According to TPSS, Pb_{Sn} (12-fold site) in cubic Sn₁₃Rh₄Ca₃ (Pm-3n) (sublattice concentration 1/26) has a density of states within about 0.4 eV of the Fermi level of 0.404 states/eV per atom.